DFT results

Calculations on the LiMgH3 (11-20) surface [R-3] (9.9 Å thin film) with PBEsol yield a surface energy of 0.7 J/m2. Calculations on the (100) surface of Ba2GaAsP [Pmmn] (4.3 Å film) with r²SCAN yield a DOS within ~0.2 eV of E_F of 0.890 states/eV per atom. With MS1, we obtain for a neutral Se-on-Bi antisite defect (Se_Bi) in KP2BiSe6 [P2_1] (40-atom supercell) a total spin moment per cell of 0.998 μ_B and a max. atomic spin moment m_s of 0.279 μ_B. With r²SCAN, we obtain for a neutral O interstitial in Ru3CuAl4 [P4/mmm] (32-atom cell) a largest displacement of a host atom of 0.228 Å. With r2SCAN+rVV10, we obtain for the (110) surface of NiCu2Al3 [P4/mmm] (10.4 Å film) (remark: doubtful) a DOS within ~0.2 eV of E_F of 0.268 states/eV per atom. Calculations on NiAs-type aluminum phosphide [P6_3/mmc] with r²SCAN yield a unit cell dimension a of 3.594 Å and a c of 5.717 Å. With PBEsol, we obtain for Ca2SnTe3 [Immm] a volume of 31 A^3/atom. With PBEsol, we obtain for a neutral O monovacancy (V_O) (site 4 of 4) in Mn2CuAs2O8 [P-1] (26-atom simulation cell, with respect to the elemental phases) a formation energy E_f of 2.5 eV. With HSE06, we obtain for the (001) surface of AuInTe2 [I-42m] (6.9 Å film) an ionization energy of 6.1 eV. With BLYP, we obtain for TaNbSnO6 [Cm] a volume of 15 A^3/atom. With r²SCAN, we obtain for a neutral F interstitial in SrMn2F6 [P-31m] (27-atom cell) a total spin moment per cell of 29 μ_B and a max. atomic spin moment m_s of 4.445 μ_B. With r²SCAN, we obtain for the (110) surface of AuAg4Sn [Amm2] (7.7 Å film) (remark: doubtful: the cells may differ in a second way, such as a distortion that only some of them made, so their differences needn't come from the stated change) a work function of 4.5 eV.